{"formula": "gas-phase reaction Zr(OtBu)4 + H2O → Zr(OH)(OtBu)3 + tBuOH", "xc": "ωB97M-V//PBE0-D3(BJ)", "remark": "not checked against measurements", "reaction Gibbs free energy at 298 K and 1 bar [kJ mol⁻¹]": 5, "reaction Gibbs free energy at 500 K and 1 bar [kJ mol⁻¹]": -3, "reaction Gibbs free energy at 700 K and 1 bar [kJ mol⁻¹]": -13}